Within GGA-PBEsol, MnU2O6 (space group Immm) is found to have an average volume per atom of 11.8 Å³ per atom.

Within r2SCAN meta-GGA, Pt3Ni2Li10Sb5 (space group C2) is found to have an average volume per atom of 15.1 Å³ per atom.